Simulation summary

sulvanite-type copper niobium selenide by r²SCAN+SOC -> undoped Seebeck coefficient with scattering by density of states (900 K) 205 μV/K
orthorhombic InCuY₂S₄ [Cmcm, no. 63] by HSE06+SOC -> undoped Seebeck coefficient with scattering by density of states (900 K) 101 μV/K
Ag6Te2Se [C2/m] by r²SCAN+SOC (remark: The undoped crystal's own electrons and holes change the coefficient by 10 μV/K or more up to 10¹⁹ per cm³ at 300 K, up to 10²⁰ at 600 K and up to 10²⁰ at 900 K, and the second set's often at heavier doping and lower temperature too. Those values, of which some even have their sign reversed, hang on the gap, and on giving electrons and holes the same relaxation time. r2SCAN usually makes a gap too narrow. HSE06 gives these bands a gap of 0.07 eV) -> undoped Seebeck coefficient with scattering by density of states (300 K) -83 μV/K, undoped Seebeck coefficient with scattering by density of states (600 K) -93 μV/K, undoped Seebeck coefficient with scattering by density of states (900 K) -88 μV/K
BaPtGe [P213] by r²SCAN+SOC (remark: The undoped crystal's own electrons and holes change the coefficient by 10 μV/K or more up to 10²¹ per cm³ at 300 K, up to 10²¹ at 600 K and up to 10²¹ at 900 K, and the second set's often at heavier doping and lower temperature too. Those values hang on the overlap, and on giving electrons and holes the same relaxation time. HSE06 gives these bands no gap) -> undoped Seebeck coefficient with scattering by density of states (300 K) -8 μV/K, undoped Seebeck coefficient with scattering by density of states (600 K) -15 μV/K, undoped Seebeck coefficient with scattering by density of states (900 K) -21 μV/K
hexagonal ordered ZrSb₀.₅P₀.₅ [P6₃/mmc, no. 194] by HSE06+SOC -> undoped Seebeck coefficient with scattering by density of states (300 K) -9 μV/K, undoped Seebeck coefficient with scattering by density of states (600 K) -15 μV/K, undoped Seebeck coefficient with scattering by density of states (900 K) -21 μV/K
tetragonal In₂CuPS₂ [I4̄m2, no. 119] by r²SCAN+SOC (remark: The undoped crystal's own electrons and holes change the coefficient by 10 μV/K or more up to 10¹⁸ per cm³ at 300 K, up to 10¹⁹ at 600 K and up to 10²⁰ at 900 K, and the second set's often at heavier doping and lower temperature too. Those values, of which some even have their sign reversed, hang on the gap, and on giving electrons and holes the same relaxation time. r2SCAN usually makes a gap too narrow. HSE06 gives these bands a gap of 0.97 eV) -> undoped Seebeck coefficient with scattering by density of states (300 K) -307 μV/K, undoped Seebeck coefficient with scattering by density of states (600 K) -141 μV/K, undoped Seebeck coefficient with scattering by density of states (900 K) -95 μV/K
monoclinic BiSrO₃ [C2/m, no. 12] by HSE06+SOC -> undoped Seebeck coefficient with scattering by density of states (600 K) -786 μV/K, undoped Seebeck coefficient with scattering by density of states (900 K) -521 μV/K
RuBr3 [Pmmn] by HSE06+SOC -> undoped Seebeck coefficient with scattering by density of states (600 K) -884 μV/K, undoped Seebeck coefficient with scattering by density of states (900 K) -608 μV/K
BiInSe3 [R3m] by HSE06+SOC -> undoped Seebeck coefficient with scattering by density of states (300 K) -542 μV/K, undoped Seebeck coefficient with scattering by density of states (600 K) -319 μV/K, undoped Seebeck coefficient with scattering by density of states (900 K) -232 μV/K
tetragonal GaInZnSe₄ [I4̄, no. 82] by r²SCAN+SOC -> undoped Seebeck coefficient with scattering by density of states (900 K) -899 μV/K
Na2PdH2 [I4/mmm] by r²SCAN+SOC (remark: The undoped crystal's own electrons and holes change the coefficient by 10 μV/K or more up to 10²⁰ per cm³ at 300 K, up to 10²¹ at 600 K and up to 10²¹ at 900 K, and the second set's often at heavier doping and lower temperature too. Those values, of which some even have their sign reversed, hang on the overlap, and on giving electrons and holes the same relaxation time. r2SCAN can close a real gap. HSE06 gives these bands no gap) -> undoped Seebeck coefficient with scattering by density of states (300 K) -15 μV/K, undoped Seebeck coefficient with scattering by density of states (600 K) -29 μV/K, undoped Seebeck coefficient with scattering by density of states (900 K) -40 μV/K
tetragonal TiCu₄Te₄ [I4̄2m, no. 121] by HSE06+SOC -> undoped Seebeck coefficient with scattering by density of states (900 K) 306 μV/K